{"compound": "monoclinic ZrO2", "system": "nearest-neighbor Sr_Zr–Ta_Zr pair, defect charge -2, electron spin 1/2, point symmetry ~C1", "method": "DD-PBE0 on HSE06 geometries", "net spin magnetization summed over all O sites [electrons]": 0.25, "net spin magnetization summed over all Sr sites [electrons]": 0.00, "net spin magnetization summed over all Ta sites [electrons]": 0.62, "net spin magnetization summed over all Zr sites [electrons]": 0.13}